DFT results

[r²SCAN with HSE06 band edges] ZnInGaO4 in R3m, no. 160, antisite In on the Zn sublattice (remark: further charges may be stable): (+1/0) thermodynamic transition level above the valence band edge = 2.98 eV
[DFT-r2SCAN] zinc blende GaAs, Se–Ga complex (Se_As–Ga_As) (remark: at or just beyond a band edge in HSE06): (+2/+1) thermodynamic transition level above the valence band edge = -0.21 eV
[DFT-HSE06] ZnAs in Pbca, interstitial H: (+1/-1) thermodynamic transition level above the valence band edge = 0.63 eV, (+1/-1) thermodynamic transition level below the conduction band edge = 0.28 eV
[DD-RSH-CAM] Si-I, substitutional Cu atom: (-1/-2) thermodynamic transition level above the valence band edge = 1.03 eV, (-1/-2) thermodynamic transition level below the conduction band edge = 0.06 eV [experimental value: Si (Fd-3m): defect level below the conduction band 0.16 eV (for Cu, double acceptor, substitutional)]
[r²SCAN+rVV10 with HSE06 band edges] ScVTe2O8 in P21/c, no. 14, antisite Te on the vanadium sublattice: (+1/-1) thermodynamic transition level above the valence band edge = 2.09 eV, (+1/-1) thermodynamic transition level below the conduction band edge = 1.91 eV
[r²SCAN with HSE06 band edges] Y2ScN3 in P-3m1, Y vacancy: (+3/+2) thermodynamic transition level above the valence band edge = 0.30 eV, (+3/+2) thermodynamic transition level below the conduction band edge = 0.69 eV
[DD-RSH-CAM] wurtzite AlSb, antisite Sb on the Al sublattice: (+2/+1) thermodynamic transition level above the valence band edge = 0.42 eV, (0/-2) thermodynamic transition level above the valence band edge = 1.53 eV, (0/-2) thermodynamic transition level below the conduction band edge = 0.17 eV
[DFT-HSE06] YSc2In3Se6 in C2/m, no. 12, Zr incorporated on the Sc sublattice: (+1/0) thermodynamic transition level above the valence band edge = 0.40 eV, (+1/0) thermodynamic transition level below the conduction band edge = 0.33 eV